Calculated properties

C_Si + F near the 4H-SiC/SiO2 interface (polar faces), 5.8 Å into the 4H-SiC from interface 1, the Si face, (0001), of 4H-SiC against SiO2
functional: DFT-HSE06
remark: one site in one model; shallow levels aren't counted; includes a wider rearrangement of the stack
q(EF = E_VBM), 4H-SiC: 3 e
stable charge state at the CBM of 4H-SiC: -1 e